{"compound": "amorphous oxide with a metal composition of In:Ga:Zn = 2:3:1", "system": "O atom (neighbours Ga at 1.87 Å (which has 4 O), Ga at 1.90 Å (5 O), In at 2.16 Å (3 O); 2.65 Å from the defect) at an O vacancy with one H 2.3 Å away (charge 0; as H on metal; the missing O was bonded to 2 In and 1 Ga; the metals nearest to the vacant site are Ga at 1.7 Å, In at 1.8 Å, In at 2.5 Å, Ga at 2.9 Å and Zn at 3.1 Å)", "method": "LAK on r2SCAN geometries", "remark": "not checked against measurements; a learned potential made the glass; this form is never the stable one in HSE06", "A_iso(¹⁷O) [MHz]": -62.3, "¹⁷O HFC tensor principal value of least magnitude [MHz]": -55.5, "intermediate-magnitude principal value of the ¹⁷O hyperfine tensor [MHz]": -55.8, "largest-magnitude ¹⁷O A-tensor principal component [MHz]": -75.6}
{"compound": "molybdenum", "space_group": "Im-3m", "system": "Os in solid solution", "method": "r2SCAN meta-GGA", "remark": "this method missed its lab check on differences between solutes", "Q_vac (equilibrium, from the most stable site) [eV]": 4.12}